DFT results

| formula | symmetry | system | method | remark | result |
|---|---|---|---|---|---|
| ordered RuGa0.5Al0.5 | P4/mmm, #123 | - | PBEsol | - | mean density of states in a window of roughly ±0.2 eV centred on E_F 0.848 states/eV per atom; ⟨v_F⟩ 4.550 10⁵ m/s; Voigt–Reuss–Hill shear modulus 111.6 GPa; Young's modulus (Voigt–Reuss–Hill average) 287.4 GPa; single-crystal elastic constant C11 337.9 GPa; single-crystal elastic constant C12 168.7 GPa |
| C14 Al2Zr | - | C_i^{0} defect, supercell of 36 atoms | PBE | - | maximum displacement of a host atom from its unrelaxed position 0.307 Å |
| Ba2S3 | I4_1md, #109 | (110)-oriented surface, t_film = 6.5 Å | PBE | - | surface energy per unit area 0.43 J/m2 |
| Bi2GaScO6 | R3, #146 | - | PBE | - | heat of formation -1.93 eV atom⁻¹ |
| LuIn3 | Pm-3m | Zr substituting for Lu, 1 in 8 | PBE | doubtful: it includes the strain energy of another functional's geometry | substitutional energy 0.49 eV |
| Co2LaB2 | I4/mmm, #139 | - | vdW-DF2 | - | mean density of states in a window of roughly ±0.2 eV centred on E_F 0.432 states/eV per atom |
| TiVO4 | Pc | - | PBEsol | - | cell parameter a 5.413 Å; b-axis length 4.558 Å; length of lattice vector c 5.394 Å; theoretical density 4.488 g cm⁻³; mean nearest-neighbour (NN) spacing 1.847 Å; interaxial angle β in the conventional cell 115.1 deg |
| TaWMo2S8 | Pmm2 | Cl substituting for S (next to 1 Mo and 2 W), 1 in 16 | rVV10 | - | mean density of states in a window of roughly ±0.4 eV centred on E_F 0.347 states/eV per atom |